{"compound": "Sc2Ge2S5", "space_group": "P-3m1", "method": "rev-vdW-DF2", "mean electron effective mass [m_e]": 0.38}
{"compound": "ScIn2AlO6", "space_group": "R3", "method": "r2SCAN meta-GGA", "mean electron effective mass [m_e]": 0.36}
{"compound": "LaLuO3 (lanthanum lutetium oxide)", "space_group": "R-3c", "system": "at 16 GPa", "method": "mBJ", "remark": "doubtful", "mean electron effective mass [m_e]": 2.46}
{"compound": "Ge2SiN4", "space_group": "Cc", "method": "GGA-PBEsol", "mean electron effective mass [m_e]": 0.29}